Calculated properties

| crystal | space group | case | functional | remark | heat of formation [eV per atom] |
|---|---|---|---|---|---|
| TiVRe | #74 | - | DFT (PBEsol) | - | -0.29 |
| GeSc2Se2Te2 | #44 | - | DFT (PBEsol) | - | -0.98 |
| AlVTe4 | - | ultrathin sheet | SevenNet-0 (machine-learned potential) | doubtful: it relaxed to a cell whose proportions differ from the given one's by over 8% | -0.39 |
| Mo2RuN3 | #187 | - | r2SCAN meta-GGA | - | -0.11 |
| Ru3Co2 | #164 | - | DFT (PBEsol) | doubtful: it includes the strain energy of another functional's geometry | 0.61 |
| SnSSe | #156 | ordered P3m1 structure with 20% unlike-atom pairs | PET-OMat-S+D3(BJ) (machine-learned potential) | - | -0.45 |
| ScCu2GaO4 | #164 | - | r2SCAN meta-GGA | doubtful: it includes the strain energy of another functional's geometry | -2.04 |
| MgHg3S4 | #38 | - | PET-MAD-S 1.6 (machine-learned potential) | - | -0.58 |
| K2BiNbO6 | #123 | - | DFT (PBEsol) | - | -1.89 |
| TiCuAl2 | #31 | - | PET-OMat-S (machine-learned potential) | - | -0.30 |
| RuCoB2 | #11 | - | MACE-MPA-0 (machine-learned potential) | doubtful: it relaxed to a cell whose proportions differ from the given one's by over 8% | -0.27 |
| AgBiO2 | #12 | - | SevenNet-l3i5+D3(BJ) (machine-learned potential) | - | -0.79 |
| Ag8S | #71 | initial space group Imm2 | DFT-LDA | - | 0.21 |
| Si2CGe | #187 | - | rev-vdW-DF2 | - | 1.23 |
| NiPb3P4 | I-42m | - | DFT (PBE) | doubtful: it includes the strain energy of another functional's geometry | 0.08 |
| In5Al2SbAs6 | Imm2 | - | DFT-LDA | doubtful: it includes the strain energy of another functional's geometry | -0.23 |
| Ta4Ru2C3N3 | #189 | - | SevenNet-l3i5 (machine-learned potential) | - | -0.41 |
| InAuS3 | #15 | - | PET-MAD-S 1.6+D3(BJ) (machine-learned potential) | - | -0.40 |
| Cd2Sb2Te5 | #164 | - | PET-OMat-S+D3(BJ) (machine-learned potential) | - | -0.21 |
| Ge3Ti5C5Sn3 | #156 | - | rev-vdW-DF2 | - | 0.28 |
| Bi3SbS6 | #160 | - | r2SCAN meta-GGA | doubtful: it includes the strain energy of another functional's geometry | -0.36 |
| PtPdSe4 | #10 | - | rev-vdW-DF2 | - | -0.34 |
| ScBi2AlO6 | #148 | - | DFT-LDA | doubtful: it includes the strain energy of another functional's geometry | -2.54 |
| Ta2Nb3VN6 | #156 | ordered P3m1 structure with 0% unlike-atom pairs | BLYP | doubtful: it includes the strain energy of another functional's geometry | -1.24 |
| W3Mo2Si10 | #69 | - | DFT (PBE) | doubtful: it includes the strain energy of another functional's geometry | -0.40 |
| InAuO | #123 | - | DFT-LDA | - | -0.11 |
| Pb3ZrHf2O9 | Pm | - | DFT (PBE) | - | -2.56 |
| TaNbW2S4Se4 | P-6m2 | - | MACE-MPA-0 (machine-learned potential) | doubtful: it includes the strain energy of another functional's geometry | -0.77 |
| HfWO5 | Amm2 | - | r²SCAN+rVV10 | doubtful: it includes the strain energy of another functional's geometry | -2.85 |
| SnGeSi2O8 | R3m | - | DFT (PBE) | - | -2.04 |
| InGaTe3 | #12 | - | SevenNet-0 (machine-learned potential) | - | -0.24 |
| HfTi3Si4 | #6 | - | DFT-LDA | - | -0.87 |